DFT results

At the DFT-HSE06 level, IrCu2 (C2/m) shows a calculated VBM–CBM gap of 0.00 eV.
At the DFT-r2SCAN level, Al2PSb (Cm, no. 8) shows a calculated VBM–CBM gap of 1.11 eV.
According to optB88-vdW, LiScRhSb (F-43m, no. 216) (remark: without LO-TO splitting) has a highest-frequency Γ mode without LO–TO splitting of 361 1/cm.
According to DFT-PBEsol, Al3BP3As (Pmm2, no. 25) (-1% (001) biaxial strain) has a ΔE vs. the undeformed cell of 1.808 meV atom⁻¹ and an average in-plane normal stress (+ tensile, − compressive) of -1.560 GPa.
At the rVV10 level, ZnN2F2 (C2/m) shows a d_max from F to its first coordination shell of 2.092 Å.
At the DFT-HSE06 level, HfZrV2Ge2 (I4mm) shows a calculated VBM–CBM gap of 0.00 eV.
According to B3LYP, Sc4SnO8 (C2/m) (on the lattice of Ga4SnO8) has a calculated minimum vertical band gap of 6.203 eV.
According to DFT-r2SCAN, LaZnAsN (R3m, no. 160) has a N(E) within ~0.2 eV of E_F of 0.811 states/eV per atom, a mean Fermi speed of 2.660 10⁵ m/s, a free-carrier plasma energy averaged over all directions of 3.259 eV, an in-plane Drude plasma frequency of 3.547 eV, a Drude ħω_p (c-axis component) of 2.590 eV and a (ρλ)_avg over directions of 17.39 10⁻¹⁶ Ω m².